Computed values

Within HSE06+SOC, hole carriers in double perovskite Ca₂NaIO₆ (remark: The holes are so heavy that they may hop rather than move in bands, which the calculation assumes) is found to have a Seebeck coefficient (1e+18 cm⁻³ doping, 300 K) of 833 μV K⁻¹, a Seebeck coefficient (1e+19 cm⁻³ doping, 300 K) of 634 μV K⁻¹, a Seebeck coefficient (1e+20 cm⁻³ doping, 300 K) of 436 μV K⁻¹ and a Seebeck coefficient (1e+21 cm⁻³ doping, 300 K) of 235 μV K⁻¹.

Within HSE06+SOC, hole carriers in MoSBr (F-43m) (remark: The holes are so heavy that they may hop rather than move in bands, which the calculation assumes) is found to have a Seebeck coefficient (1e+18 cm⁻³ doping, 300 K) of 758 μV K⁻¹, a Seebeck coefficient (1e+19 cm⁻³ doping, 300 K) of 560 μV K⁻¹, a Seebeck coefficient (1e+20 cm⁻³ doping, 300 K) of 361 μV K⁻¹ and a Seebeck coefficient (1e+21 cm⁻³ doping, 300 K) of 158 μV K⁻¹.

Within HSE06+SOC, negative charge carriers (e⁻) in AlCa₆N₅ (P6₃/mcm) is found to have a Seebeck coefficient (1e+18 cm⁻³ doping, 300 K) of -370 μV K⁻¹, a Seebeck coefficient (1e+19 cm⁻³ doping, 300 K) of -183 μV K⁻¹ and a Seebeck coefficient (1e+20 cm⁻³ doping, 300 K) of -55 μV K⁻¹.

Holes in Ba3SrO4 (Pm-3m) was studied in r2SCAN+SOC, where its Seebeck coefficient (1e+18 cm⁻³ doping, 300 K) equals 604 μV K⁻¹, its Seebeck coefficient (1e+19 cm⁻³ doping, 300 K) equals 410 μV K⁻¹, its Seebeck coefficient (1e+20 cm⁻³ doping, 300 K) equals 240 μV K⁻¹ and its Seebeck coefficient (1e+21 cm⁻³ doping, 300 K) equals 116 μV K⁻¹.

Within r2SCAN+SOC, hole carriers in alpha-moly disilicide (remark: The undoped crystal's own electrons and holes change the coefficient by 10 μV/K or more up to 10²¹ per cm³ at 300 K, up to 10²¹ at 600 K and up to 10²¹ at 900 K, and the second set's often at heavier doping and lower temperature too. Those values hang on the overlap, and on giving electrons and holes the same relaxation time. HSE06 gives these bands no gap) is found to have a Seebeck coefficient (1e+18 cm⁻³ doping, 300 K) of 0 μV K⁻¹, a Seebeck coefficient (1e+19 cm⁻³ doping, 300 K) of 0 μV K⁻¹, a Seebeck coefficient (1e+20 cm⁻³ doping, 300 K) of 0 μV K⁻¹ and a Seebeck coefficient (1e+21 cm⁻³ doping, 300 K) of 1 μV K⁻¹.

Within HSE06+SOC, holes in Ba2ZrGeO6 (Fm-3m) is found to have a Seebeck coefficient (1e+18 cm⁻³ doping, 300 K) of 737 μV K⁻¹, a Seebeck coefficient (1e+19 cm⁻³ doping, 300 K) of 539 μV K⁻¹, a Seebeck coefficient (1e+20 cm⁻³ doping, 300 K) of 343 μV K⁻¹ and a Seebeck coefficient (1e+21 cm⁻³ doping, 300 K) of 160 μV K⁻¹.

Within HSE06, negative charge carriers (e⁻) in CuSmO₂ (R-3m) is found to have a Seebeck coefficient (1e+18 cm⁻³ doping, 300 K) of -545 μV K⁻¹, a Seebeck coefficient (1e+19 cm⁻³ doping, 300 K) of -348 μV K⁻¹, a Seebeck coefficient (1e+20 cm⁻³ doping, 300 K) of -163 μV K⁻¹ and a Seebeck coefficient (1e+21 cm⁻³ doping, 300 K) of -45 μV K⁻¹.

Within HSE06+SOC, negative charge carriers (e⁻) in hexagonal GaInO₃ (P6₃/mmc) is found to have a Seebeck coefficient (1e+18 cm⁻³ doping, 300 K) of -312 μV K⁻¹, a Seebeck coefficient (1e+19 cm⁻³ doping, 300 K) of -134 μV K⁻¹ and a Seebeck coefficient (1e+20 cm⁻³ doping, 300 K) of -36 μV K⁻¹.